Simulation summary

Crystal  Case  Theory  e²qQ/h for ¹¹B [MHz]  net spin within the atom's Voronoi cell [electrons]
c-boron nitride  defect pair of carbon substituting for boron and a nitrogen monovacancy (CB–VN), charge +1, spin 1/2, about C3v symmetry, nucleus: B with 4 N at 1.56 Å, 3.7 Å from the atom with the most spin, mean of 3 alike  r2SCAN on HSE06 geometries  0.12  0.002